hexagonal CuAg (space group #187) was studied in EAM (force field), where its lowest Γ-point phonon frequency excluding acoustic modes (imaginary reported as negative) equals 91.75 cm⁻¹.
Within GGA-PBEsol, trigonal CsKNaSb (space group #164) is found to have a lowest Γ-point phonon frequency excluding acoustic modes (imaginary reported as negative) of 35.94 cm⁻¹.
cubic ordered Ba0.5Sr0.5NbO3 (space group #225) (5 GPa) was studied in GGA-PBEsol, where its lowest Γ-point phonon frequency excluding acoustic modes (imaginary reported as negative) equals 64.28 cm⁻¹.
Within r²SCAN, rhombohedral GeSi6C (space group #160) (15 GPa) is found to have a lowest Γ-point phonon frequency excluding acoustic modes (imaginary reported as negative) of 74.22 cm⁻¹.
Within r²SCAN, tetragonal BeNaAgSiSe4 (space group #82) (under uniaxial strain of -2.4% in the [110] direction, other dimensions fixed) is found to have a lowest Γ-point phonon frequency excluding acoustic modes (imaginary reported as negative) of 38.13 cm⁻¹, an average ε∞ of 5.924 and a zero-frequency electronic refractive index (directional average) of 2.434.
Ge5S3Te2 (space group C2/m) was studied in SevenNet-l3i5 (machine-learned potential), where its lowest Γ-point phonon frequency excluding acoustic modes (imaginary reported as negative) equals -109.7 cm⁻¹.
Within GGA-PBEsol, rhombohedral SnB2TiO6 (space group #148) (-0.8% (11-20) biaxial strain) is found to have a lowest Γ-point phonon frequency excluding acoustic modes (imaginary reported as negative) of 35.99 cm⁻¹, an average ε∞ of 5.984 and a zero-frequency electronic refractive index (directional average) of 2.446.
Within HSE, LuTaSe4 (space group P2/c) (-2% uniaxial strain along [010]) is found to have a lowest Γ-point phonon frequency excluding acoustic modes (imaginary reported as negative) of 50.51 cm⁻¹.
HgZn3S2Te2 (space group P3m1) was studied in SevenNet-l3i5 (machine-learned potential), where its lowest Γ-point phonon frequency excluding acoustic modes (imaginary reported as negative) equals 21.72 cm⁻¹.
tetragonal Pb4HgTeSe4 (space group #87) was studied in GFN1-xTB (tight binding), where its lowest Γ-point phonon frequency excluding acoustic modes (imaginary reported as negative) equals 18.68 cm⁻¹.
monoclinic ordered Hg0.2Zn0.8Se0.2Te0.8 (space group #8) (+0.75% (001) biaxial strain) was studied in r²SCAN, where its lowest Γ-point phonon frequency excluding acoustic modes (imaginary reported as negative) equals 27.05 cm⁻¹.
Within MACE-MPA-0 (machine-learned potential), trigonal GaPbO3 (space group #162) (with the lattice vectors of AlPbO3) is found to have a lowest Γ-point phonon frequency excluding acoustic modes (imaginary reported as negative) of -100.2 cm⁻¹.
orthorhombic W3Mn (space group #65) was studied in HISS (remark: doubtful), where its lowest Γ-point phonon frequency excluding acoustic modes (imaginary reported as negative) equals 81.70 cm⁻¹.
tetragonal ScPt8 (space group #139) was studied in r²SCAN, where its lowest Γ-point phonon frequency excluding acoustic modes (imaginary reported as negative) equals 92.30 cm⁻¹.
Within PET-OMAD-S (machine-learned potential), orthorhombic CdSnBiSb (space group #24) is found to have a lowest Γ-point phonon frequency excluding acoustic modes (imaginary reported as negative) of 23.41 cm⁻¹.
trigonal Hf3PtS3Se5 (space group #156) (-1% (0001) biaxial strain) was studied in r2SCAN+rVV10, where its lowest Γ-point phonon frequency excluding acoustic modes (imaginary reported as negative) equals 16.34 cm⁻¹.
Within r²SCAN, cubic BaPdF6 (space group #225) is found to have a lowest Γ-point phonon frequency excluding acoustic modes (imaginary reported as negative) of -31.31 cm⁻¹, an average ε∞ of 2.196, a zero-frequency electronic refractive index (directional average) of 1.482 and a refractive index difference ne − no of 0.000.
SrZrSi2O7 (space group C2) (on the lattice of SrZrGe2O7) was studied in GGA-PBEsol, where its lowest Γ-point phonon frequency excluding acoustic modes (imaginary reported as negative) equals 29.04 cm⁻¹, its average ε∞ equals 3.432 and its zero-frequency electronic refractive index (directional average) equals 1.853.
Ge5C3 (space group I-42m) was studied in GGA-PBEsol, where its lowest Γ-point phonon frequency excluding acoustic modes (imaginary reported as negative) equals 140.2 cm⁻¹.
rhombohedral ordered Ca2NCl0.5I0.5 (space group #166) was studied in GAM, where its lowest Γ-point phonon frequency excluding acoustic modes (imaginary reported as negative) equals 52.63 cm⁻¹, its average ε∞ equals 5.024, its zero-frequency electronic refractive index (directional average) equals 2.241 and its refractive index difference ne − no equals -0.074.
Within r²SCAN, rhombohedral Sc2C3N6 (space group #167) is found to have a lowest Γ-point phonon frequency excluding acoustic modes (imaginary reported as negative) of 76.44 cm⁻¹.
orthorhombic YTeBr (space group #59) (+2% (001) biaxial strain) was studied in rVV10, where its lowest Γ-point phonon frequency excluding acoustic modes (imaginary reported as negative) equals 47.40 cm⁻¹.
Within HSE12, delta-AuSn (space group P63/mmc) is found to have a lowest Γ-point phonon frequency excluding acoustic modes (imaginary reported as negative) of 52.78 cm⁻¹.
rhombohedral La2OCl (space group #166) was studied in HSE, where its lowest Γ-point phonon frequency excluding acoustic modes (imaginary reported as negative) equals 109.3 cm⁻¹.